Computed values

HgSnBi2 in R-3m, (11-20) surface, 6.6 Å film / optB86b-vdW (remark: doubtful: it includes the strain energy of another functional's geometry) / surface energy: 0.53 J/m²
Ta3NbMo2 in P4/mmm, (110) surface, 9.1 Å film / vdW-DF-cx (remark: doubtful: it includes the strain energy of another functional's geometry) / surface energy: 3.04 J/m²
LaIrAl in Pnma, no. 62, (010)-oriented surface, film thickness 8.5 Å / optPBE-vdW (remark: doubtful: it includes the strain energy of another functional's geometry) / surface energy: 1.27 J/m²
CdGaAsS in R3m, no. 160, (11-20)-oriented surface, film thickness 12.1 Å / LDA (remark: doubtful: it includes the strain energy of another functional's geometry) / surface energy: 0.70 J/m²
FeCo4Ni7 in P-1, (001) surface, 12.0 Å film / HSE03 (remark: doubtful: it includes the strain energy of another functional's geometry) / surface energy: 1.65 J/m²
YFeB in P4/nmm, no. 129, (100)-oriented surface, film thickness 3.5 Å / HSE06 (remark: doubtful: it includes the strain energy of another functional's geometry) / surface energy: 1.97 J/m²
SrRh2Bi2 in P21/m, (010) surface, 9.5 Å film / TM (remark: doubtful: it includes the strain energy of another functional's geometry) / surface energy: 0.85 J/m²
Zr3N4 in R-3m, no. 166, (11-20)-oriented surface, film thickness 6.8 Å / PET-OMat-S (machine-learned potential) / surface energy: 1.69 J/m²
TiCoAl in Cmcm, no. 63, (001)-oriented surface, film thickness 10.0 Å / mBEEF (remark: doubtful: it includes the strain energy of another functional's geometry) / surface energy: 2.15 J/m²
In2AlNAs2 in I-4m2, no. 119, (100)-oriented surface, film thickness 4.0 Å / r2SCAN+D3(BJ) / surface energy: 0.71 J/m²
BaIr2BAs in I4mm, no. 107, (100)-oriented surface, film thickness 11.9 Å / MS-PBEl (remark: doubtful: it includes the strain energy of another functional's geometry) / surface energy: 1.21 J/m²
Ni2AlP in P21/c, (001) surface, 7.8 Å film / PBEsol / surface energy: 2.15 J/m²
LaYPt2 in Amm2, no. 38, (010)-oriented surface, film thickness 11.5 Å / r2SCAN / surface energy: 1.25 J/m²
BaCaPt in P4/nmm, no. 129, (100)-oriented surface, film thickness 9.4 Å / HSE03 (remark: doubtful: it includes the strain energy of another functional's geometry) / surface energy: 0.38 J/m²
Hf2V3Fe in P63/mmc, no. 194, (10-10)-oriented surface, film thickness 13.3 Å / r2SCAN / surface energy: 2.53 J/m²
MnRhCoZn in F-43m, no. 216, (110)-oriented surface, film thickness 8.2 Å / PBEsol (remark: doubtful) / surface energy: 2.20 J/m²
MgScCu2 in P63/mmc, no. 194, (10-10)-oriented surface, film thickness 11.4 Å / PET-OMat-S (machine-learned potential) / surface energy: 1.49 J/m²
Cd3HgS2Se2 in R3m, no. 160, (11-20)-oriented surface, film thickness 10.5 Å / HSE12 (remark: doubtful: it includes the strain energy of another functional's geometry) / surface energy: 0.31 J/m²
CrPd8 in I4/mmm, no. 139, (100)-oriented surface, film thickness 12.3 Å / PBEsol (remark: not the ground state) / surface energy: 2.06 J/m²
Mg2Eu in P63/mmc, (10-10) surface, 16.2 Å film / PBEsol / surface energy: 0.72 J/m²
Nb4SnC2P in P-6m2, no. 187, (11-20)-oriented surface, film thickness 4.9 Å / HSE06 (remark: doubtful: it includes the strain energy of another functional's geometry) / surface energy: 2.31 J/m²
Tl2Cu2ZrS4 in C2/m, (010) surface, 5.6 Å film / HSE06 / surface energy: 0.37 J/m²
RuCu5 in C2/m, no. 12, (100)-oriented surface, film thickness 15.4 Å / r2SCAN+SOC (remark: doubtful: it includes the strain energy of another functional's geometry) / surface energy: 1.81 J/m²
YMoO3 in Pnma, (100) surface, 5.9 Å film / PBEsol (remark: not the ground state; doubtful: the cells may be in different spin or electronic states, so their differences needn't come from the stated change) / surface energy: 1.13 J/m²